First-principles data

| Crystal | Symmetry | System | Theory | Remark | Result |
|---|---|---|---|---|---|
| AgAlSnS4 | I-4 | (112) surface | r2SCAN meta-GGA | - | surface energy 0.54 J m-2 |
| CuV2O6 (copper metavanadate) | #2 | - | r2SCAN+U | the magnetic order is undecided | magnetization M 0.00 μB/atom |
| Sr2YPaO6(110) | #14 | - | r2SCAN meta-GGA | - | surface energy 1.08 J m-2 |
| AlTaCl8 | #12 | - | r2SCAN+rVV10 | - | V/N 26.6 Å3/atom |
| La2UO6 | Fddd | ion: O, by: vacancy, directions: 3 | a search for hops corrected in HSE06 (with a learned potential, which alone relaxed some or all structures) | here with no correction for the supercell's size | O vacancy migration barrier for 3D diffusion (HSE06) 0.17 eV |
| KSc12Te15 | #189 | - | r2SCAN+rVV10 | - | theoretical density 4.98 g/cm³; ΔE vs. competing phases 41 meV per atom; cohesive energy Ec 4.58 eV atom⁻¹; DOS at EF 0.31 per eV per atom |
| ZnSc2Se4 | #227 | - | r2SCAN+rVV10 | - | G-modulus 30 GPa; Young's modulus E 78 GPa |
| Ta4Sn2GeC2 | P-6m2 | - | r2SCAN meta-GGA | - | E_f -0.37 eV atom⁻¹ |
| Mg2Be17(0001) | #166 | - | r2SCAN meta-GGA | - | surface energy 1.83 J m-2 |
| Mo2PdB2 | #59 | - | r2SCAN meta-GGA | - | E_f -0.39 eV atom⁻¹ |
| NbW2SeS4Cl | R3m | - | r2SCAN+rVV10 | - | calculated minimum direct band gap 1.02 eV; calculated electronic band gap Eg with SOC included 0.52 eV |
| Ta3V2B12 | P6/mmm | - | r2SCAN meta-GGA | - | E_f -0.59 eV atom⁻¹ |